First-principles data

r2SCAN+rVV10 run on LaBiO2I2 [#99] finished: electron effective mass m* = 0.25 mₑ
DFT-LDA run on SnSi2Ge3 [#44] (remark: doubtful: the gap is so narrow that the bands may be inverted) finished: electron effective mass m* = 0.26 mₑ
DFT-LDA run on ScInO3 [#161] finished: electron effective mass m* = 0.39 mₑ
r2SCAN meta-GGA run on MnP2SnSeS5, atomically thin sheet finished: electron effective mass m* = 1.18 mₑ
DFT (PBE) run on Si6SnGe5 [P31m] (remark: doubtful: the gap is so narrow that the bands may be inverted) finished: electron effective mass m* = 0.35 mₑ
DFT-LDA run on WMoSe4 [#59], atomically thin sheet, 2 layers (remark: doubtful) finished: electron effective mass m* = 0.90 mₑ
DFT-LDA run on Cs2Hg2Sb2Se3S3 [#8] finished: electron effective mass m* = 0.21 mₑ
r2SCAN meta-GGA run on TaNb3O10 [#1] finished: electron effective mass m* = 1.41 mₑ